Calculated properties

Calculations on CaBi2Se4 (R-3m) with HSE06 with spin-orbit coupling yield an excess of the least direct gap over the band gap by HSE06 with spin-orbit coupling of 0.00 eV and a narrowing of HSE06's band gap by spin-orbit coupling of 0.75 eV.
With HSE06 with spin-orbit coupling, we obtain for NaBiS2 (Fd-3m) an excess of the least direct gap over the band gap by HSE06 with spin-orbit coupling of 0.34 eV and a narrowing of HSE06's band gap by spin-orbit coupling of 0.75 eV.
Calculations on CsKSn2O3 (R-3m) with HSE06 with spin-orbit coupling yield an excess of the least direct gap over the band gap by HSE06 with spin-orbit coupling of 0.00 eV and a narrowing of HSE06's band gap by spin-orbit coupling of 0.09 eV.
Calculations on CsBiTe2 (R-3m) with HSE06 with spin-orbit coupling yield an excess of the least direct gap over the band gap by HSE06 with spin-orbit coupling of 0.14 eV and a narrowing of HSE06's band gap by spin-orbit coupling of 0.81 eV.
Calculations on ordered CdTe0.25S0.75 (R3m) with HSE06 with spin-orbit coupling yield an excess of the least direct gap over the band gap by HSE06 with spin-orbit coupling of 0.00 eV and a narrowing of HSE06's band gap by spin-orbit coupling of 0.31 eV.
Calculations on LiMgGaP2 (Fdd2) with HSE06 with spin-orbit coupling yield an excess of the least direct gap over the band gap by HSE06 with spin-orbit coupling of 0.00 eV and a narrowing of HSE06's band gap by spin-orbit coupling of 0.02 eV.
Calculations on Mg3Te2Se (Cc) with HSE06 with spin-orbit coupling yield an excess of the least direct gap over the band gap by HSE06 with spin-orbit coupling of 0.00 eV and a narrowing of HSE06's band gap by spin-orbit coupling of 0.22 eV.
Calculations on Cl3 Hg1 Na1 (Pnma) with HSE06 with spin-orbit coupling yield an excess of the least direct gap over the band gap by HSE06 with spin-orbit coupling of 0.22 eV and a narrowing of HSE06's band gap by spin-orbit coupling of 0.02 eV.
With HSE06 with spin-orbit coupling, we obtain for BiBO3 (P213) an excess of the least direct gap over the band gap by HSE06 with spin-orbit coupling of 0.15 eV and a narrowing of HSE06's band gap by spin-orbit coupling of 0.62 eV.
Calculations on Cu2MgGeTe4 (I-42m) with HSE06 with spin-orbit coupling yield an excess of the least direct gap over the band gap by HSE06 with spin-orbit coupling of 0.05 eV and a narrowing of HSE06's band gap by spin-orbit coupling of 0.21 eV.
Calculations on chalcopyrite CuInS2 with HSE06 with spin-orbit coupling yield an excess of the least direct gap over the band gap by HSE06 with spin-orbit coupling of 0.00 eV and a narrowing of HSE06's band gap by spin-orbit coupling of 0.01 eV.
Calculations on chalcopyrite BeSiAs2 (I-42d) with HSE06 with spin-orbit coupling yield an excess of the least direct gap over the band gap by HSE06 with spin-orbit coupling of 0.00 eV and a narrowing of HSE06's band gap by spin-orbit coupling of 0.10 eV.